Calculated properties

With Stillinger-Weber (force field), we obtain for HgCd3Te4 (space group Amm2, no. 38) a cell volume per atom of 33.9 Å³/atom.